Calculated properties

Calculations on hydrogen interstitial in low-density a-InGaZnO$_{4}$ with a density of 5.53 g cm⁻³ (structure 8, 168 atoms per cell) with HISS + transition-state theory with r²SCAN prefactors (remark: a learned potential made the glass; the activation energy is too high, to judge by measurements) yield a trap-limited defect diffusivity at 100 °C as log10(D in cm²/s), E$_{F}$ at the CBM, trapping in charge state -1 of -22.1, a trap-limited defect diffusivity at 200 °C as log10(D in cm²/s), E$_{F}$ at the CBM, trapping in charge state -1 of -17.6, a trap-limited defect diffusivity at 300 °C as log10(D in cm²/s), E$_{F}$ at the CBM, trapping in charge state -1 of -14.7 and a trap-limited defect diffusivity at 400 °C as log10(D in cm²/s), E$_{F}$ at the CBM, trapping in charge state -1 of -12.7.